Simulation summary

- (11-20) Al2CO surface [#187], 3.4 Å slab: HSE06@PBE ionization energy 6.12 eV
- (11-20) wurtzite SiC surface, H-terminated 9.2 Å slab: HSE06@PBE ionization energy 5.66 eV
- (110) zinc-blende CdO surface, 7.1 Å slab: PBE ionization energy 5.66 eV
- (110) ZB GaAs surface, 10.0 Å slab: PBEsol ionization energy 4.95 eV; vs observed: ionisation energy 5.4 eV (single crystal, (110) face, cleaved surface, photoelectric yield spectra)
- (0001) GaInO3 surface [#148], 9.3 Å slab: PBE+D3 ionization energy 6.18 eV
- (11-20) ordered CuIn0.5Al0.5O2 surface [#166], 6.1 Å slab: PBE ionization energy 4.52 eV
- zinc-blende SiGe [F-43m], (110) surface, 11.7 Å film, hydrogen-capped: PBE ionization energy 4.46 eV
- (100) ordered GaP0.5Sb0.5 surface [#31], 4.1 Å slab: PBEsol ionization energy 5.42 eV